Calculated properties

LiC2O2 (space group C2/m); r2SCAN meta-GGA; mean Bader charge (Li) 0.91 e; mean Bader charge (C) 0.88 e; mean Bader charge (O) -1.33 e
C3H5N5O (space group P21/c); r²SCAN+rVV10; mean Bader charge (C) 1.84 e; mean Bader charge (H) 0.51 e; mean Bader charge (O) -1.28 e; mean Bader charge (N) -1.36 e
Ba2ZnGeO (space group P21/m); r²SCAN+rVV10; mean Bader charge (Ba) 1.33 e; mean Bader charge (Zn) 0.17 e; mean Bader charge (Ge) -1.43 e; mean Bader charge (O) -1.41 e
Na4TlF5 (space group C2/m); r2SCAN meta-GGA; mean Bader charge (Na) 0.89 e; mean Bader charge (Tl) 0.80 e; mean Bader charge (F) -0.88 e
Mg2Ir5AlSi2 (space group P4/mbm); r2SCAN meta-GGA; mean Bader charge (Mg) 1.67 e; mean Bader charge (Ir) -1.71 e; mean Bader charge (Al) 2.09 e; mean Bader charge (Si) 1.56 e
AmSeS (space group P21/c); r2SCAN meta-GGA; mean Bader charge (Am) 1.66 e; mean Bader charge (Se) -0.44 e; mean Bader charge (S) -1.21 e
Sc5Ru4Pd (space group P4/mmm); r2SCAN meta-GGA; mean Bader charge (Sc) 1.50 e; mean Bader charge (Ru) -1.54 e; mean Bader charge (Pd) -1.33 e
Zn2CoF6 (space group C2/c); r²SCAN+U; mean Bader charge (Zn) 1.53 e; mean Bader charge (Co) 1.56 e; mean Bader charge (F) -0.77 e
GdScSb (space group P4/nmm); r²SCAN+rVV10; mean Bader charge (Gd) 1.27 e; mean Bader charge (Sc) 0.91 e; mean Bader charge (Sb) -2.13 e
LaRhSn2 (space group Cmcm); r2SCAN meta-GGA; mean Bader charge (La) 1.44 e; mean Bader charge (Rh) -1.10 e; mean Bader charge (Sn) -0.17 e
Y4Rh2IrCu (space group P4/mmm); r2SCAN meta-GGA; mean Bader charge (Y) 1.61 e; mean Bader charge (Rh) -1.67 e; mean Bader charge (Ir) -1.98 e; mean Bader charge (Cu) -1.14 e
In2GaI3 (space group Immm); r²SCAN+rVV10; mean Bader charge (In) 0.62 e; mean Bader charge (Ga) 0.56 e; mean Bader charge (I) -0.60 e
ScVGe (space group I4/mmm); r2SCAN meta-GGA; mean Bader charge (Sc) 1.53 e; mean Bader charge (V) 0.42 e; mean Bader charge (Ge) -1.94 e
Ba3Ru4Ga4 (space group I-43m); r2SCAN meta-GGA; mean Bader charge (Ba) 1.16 e; mean Bader charge (Ru) -0.68 e; mean Bader charge (Ga) -0.19 e
Tl2ScInBr6 (space group R-3); r²SCAN+rVV10; mean Bader charge (Tl) 0.72 e; mean Bader charge (Sc) 1.91 e; mean Bader charge (In) 0.76 e; mean Bader charge (Br) -0.69 e
LaRuZn (space group P-62m); r2SCAN meta-GGA; mean Bader charge (La) 1.24 e; mean Bader charge (Ru) -1.15 e; mean Bader charge (Zn) -0.09 e
RbSb2(PO4)(SO4)2 (space group P-1); r2SCAN meta-GGA; mean Bader charge (Rb) 0.92 e; mean Bader charge (Sb) 2.16 e; mean Bader charge (P) 3.91 e; mean Bader charge (S) 4.05 e; mean Bader charge (O) -1.44 e
KMoO2(PO4) (space group Fddd); r2SCAN meta-GGA; mean Bader charge (K) 0.91 e; mean Bader charge (Mo) 2.84 e; mean Bader charge (P) 3.88 e; mean Bader charge (O) -1.27 e
NiIn10S10 (space group Pbam); r2SCAN meta-GGA; mean Bader charge (Ni) -0.62 e; mean Bader charge (In) 1.03 e; mean Bader charge (S) -0.97 e
LaCu4Ga8 (space group I4/mmm); r2SCAN meta-GGA; mean Bader charge (La) 1.36 e; mean Bader charge (Cu) -0.21 e; mean Bader charge (Ga) -0.06 e
K3Tl2S4 (space group C2/c); r²SCAN+rVV10; mean Bader charge (K) 0.82 e; mean Bader charge (Tl) 0.76 e; mean Bader charge (S) -0.99 e
LiInHfBr6 (space group P-31c); r²SCAN+rVV10; mean Bader charge (Li) 0.91 e; mean Bader charge (In) 0.79 e; mean Bader charge (Hf) 2.32 e; mean Bader charge (Br) -0.67 e
Y6Cu11O24 (space group P-1); r2SCAN meta-GGA; mean Bader charge (Y) 2.27 e; mean Bader charge (Cu) 1.23 e; mean Bader charge (O) -1.13 e
C4H10N2O2 (space group Pnma); r²SCAN+rVV10; mean Bader charge (C) 0.74 e; mean Bader charge (H) 0.24 e; mean Bader charge (O) -1.29 e; mean Bader charge (N) -1.39 e